Computed values

Q: What does r2SCAN give for ZnAs$_{2}$ in I4$_{1}$22?
A: The mean longitudinal optical phonon energy is 19 meV.

Task: estimate the r²SCAN+rVV10 and r²SCAN result for Bi$_{2}$WO$_{4}$(TeO$_{3}$)$_{2}$ in C2/c.
Answer: mean longitudinal optical phonon energy 51 meV

Q: What does r2SCAN give for Li$_{2}$O in Fm$\bar{3}$m?
A: The mean longitudinal optical phonon energy is 91 meV.

Task: estimate the r²SCAN+rVV10 and r²SCAN result for Sr$_{5}$Al$_{2}$As$_{6}$ in Pbam.
Answer: mean longitudinal optical phonon energy 24 meV

Task: estimate the r2SCAN result for FeAsSe in P21/c.
Answer: mean longitudinal optical phonon energy 42 meV

Task: estimate the r²SCAN+rVV10 and r²SCAN result for erniggliite (Tl$_{2}$SnAs$_{2}$S$_{6}$).
Answer: mean longitudinal optical phonon energy 20 meV

Task: estimate the r2SCAN result for Sr$_{2}$Ge in Fm$\bar{3}$m.
Answer: mean longitudinal optical phonon energy 20 meV

Task: estimate the r²SCAN+rVV10 and r²SCAN result for cubic AlSb.
Answer: mean longitudinal optical phonon energy 42 meV

Task: estimate the r2SCAN result for NaAs in P2$_{1}$2$_{1}$2$_{1}$.
Answer: mean longitudinal optical phonon energy 17 meV

Q: What does r2SCAN give for La3SiN4F in Pnma?
A: The mean longitudinal optical phonon energy is 57 meV.

Q: What does r2SCAN give for Sn7GeO16 in Immm?
A: The mean longitudinal optical phonon energy is 72 meV.

Task: estimate the r2SCAN result for K2CrO4 in Pnma.
Answer: mean longitudinal optical phonon energy 31 meV

Task: estimate the r²SCAN+rVV10 and r²SCAN result for MgInGaSe$_{4}$ in I$\bar{4}$.
Answer: mean longitudinal optical phonon energy 30 meV

Q: What does r²SCAN+rVV10 and r²SCAN give for Ca$_{5}$Al$_{2}$Sb$_{6}$ in Pbam?
A: The mean longitudinal optical phonon energy is 25 meV.

Q: What does r²SCAN+rVV10 and r²SCAN give for GaS in R3m?
A: The mean longitudinal optical phonon energy is 43 meV.

Task: estimate the r²SCAN+rVV10 and r²SCAN result for Cd$_{3}$Te$_{2}$S in P3m1.
Answer: mean longitudinal optical phonon energy 25 meV